First-principles data

* scandium oxide (Sc₂O₃) (#167), interstitial lithium: DFT (r2SCAN) relaxation volume of one Li interstitial 6.0 Å^3, change in the cell's net magnetic moment due to a single lithium interstitial 0.00 μB
* Mg₂InSbN₄ (#31), interstitial lithium: DFT (r2SCAN) relaxation volume of one Li interstitial 8.9 Å^3, change in the cell's net magnetic moment due to a single lithium interstitial 0.00 μB
* Ti₃SnO₈ (#10), interstitial lithium: DFT (r2SCAN) relaxation volume of one Li interstitial 7.5 Å^3, change in the cell's net magnetic moment due to a single lithium interstitial 0.00 μB
* ordered Sn₀.₅Ge₀.₂₅Si₀.₂₅ (#122), interstitial lithium: DFT (r2SCAN) relaxation volume of one Li interstitial 19.2 Å^3, change in the cell's net magnetic moment due to a single lithium interstitial 0.00 μB
* MgHg2Se3 (Imm2), interstitial Li: r2SCAN+rVV10 relaxation volume of one Li interstitial 16.2 Å^3, change in the cell's net magnetic moment due to a single lithium interstitial 0.00 μB
* ordered Ge₀.₁₈₇₅Si₀.₈₁₂₅ (#1), interstitial lithium: DFT (r2SCAN) relaxation volume of one Li interstitial 3.8 Å^3, change in the cell's net magnetic moment due to a single lithium interstitial 0.00 μB
* ordered MgTe₀.₇₅S₀.₂₅ (#25), interstitial lithium: r2SCAN+rVV10 relaxation volume of one Li interstitial 7.6 Å^3, change in the cell's net magnetic moment due to a single lithium interstitial 0.00 μB
* inverse spinel magnesium gallate (#74), interstitial lithium: DFT (r2SCAN) relaxation volume of one Li interstitial 10.2 Å^3, change in the cell's net magnetic moment due to a single lithium interstitial 0.00 μB
* beta′-gadolinium molybdate, interstitial lithium: DFT (r2SCAN) relaxation volume of one Li interstitial -14.0 Å^3, change in the cell's net magnetic moment due to a single lithium interstitial 0.91 μB
* ordered Ge₀.₃₁₂₅Si₀.₆₈₇₅ (#1), interstitial lithium: DFT (r2SCAN) relaxation volume of one Li interstitial 4.2 Å^3, change in the cell's net magnetic moment due to a single lithium interstitial 0.00 μB
* In3AlN4 (Cm), interstitial Li: DFT (r2SCAN) relaxation volume of one Li interstitial 7.4 Å^3, change in the cell's net magnetic moment due to a single lithium interstitial 0.00 μB
* ordered Cd₀.₂₅Zn₀.₇₅Te (#215), interstitial lithium: r2SCAN+rVV10 relaxation volume of one Li interstitial 20.7 Å^3, change in the cell's net magnetic moment due to a single lithium interstitial 0.00 μB
* ordered Cd₀.₆Zn₀.₄Te₀.₂Se₀.₈ (#44), interstitial lithium: r2SCAN+rVV10 relaxation volume of one Li interstitial 19.0 Å^3, change in the cell's net magnetic moment due to a single lithium interstitial 0.00 μB
* SrNb₈O₁₄ (#55), interstitial lithium: DFT (r2SCAN) relaxation volume of one Li interstitial 5.8 Å^3, change in the cell's net magnetic moment due to a single lithium interstitial 0.00 μB